Simulation summary

Compound	Space group	Case	Theory	Mean of the two principal surface stresses (tension positive) [N/m]
Co4Ir5(001) surface	Immm	top layer a half-occupied layer of Ir, then Co2Ir	DFT (r2SCAN)	1.8
Tm3Os(001) surface	Pnma	top layer 2 Tm, then Tm	DFT (r2SCAN)	1.1
LiHg3	P63/mmc	(10-10) surface, ending in LiHg over 2 Hg	DFT (r2SCAN)	0.3
Y6PdTe2(101) surface	Pnma	top layer Y, then Y and Y	r2SCAN+rVV10	1.0
YZnPO(10-14) surface	R-3m	top layer ZnO, then P	DFT (r2SCAN)	0.8
BaRu2Ge2	Fddd	(111) surface, ending in Ba over Ge	DFT (r2SCAN)	1.1
BaAu2Al(101) surface	Pnma	top layer Au, then Ba and Au	DFT (r2SCAN)	0.1
ScRuGe2(010) surface	Pbam	top layer a half-occupied layer of Ru, then 2 Sc	DFT (r2SCAN)	1.3
Mn5B6	Cmmm	(131) surface, ending in B over Mn2B2	DFT (r2SCAN)	4.2
ZrIn3(114) surface	I4/mmm	top layer ZrIn3, then ZrIn3	DFT (r2SCAN)	2.3
Ca5Pd2In	I4/mcm	(110) surface, ending in half a plane of Ca4Pd2 over Pd	DFT (r2SCAN)	0.2
CaMgGe	Pnma	(001) surface, ending in Ca over Ge	DFT (r2SCAN)	0.1
Hf13S24(001) surface	P-1	top layer S (out of 4 S), then a half-occupied layer of Hf, 3 S (out of 4 S), 2 Hf, 4 S, 2 Hf, 4 S and 3 Hf	DFT (r2SCAN)	0.2
Y6Mg5Bi(100) surface	Immm	top layer Y6Mg5Bi, then Y6Mg5Bi	DFT (r2SCAN)	0.5
Ca2NiAl3(10-11) surface	P6_3/mmc	top layer a half-occupied layer of Ni, then Al	DFT (r2SCAN)	1.2
SrIr2As2(001) surface	I4/mmm	top layer a half-occupied layer of Sr, then As	DFT (r2SCAN)	0.6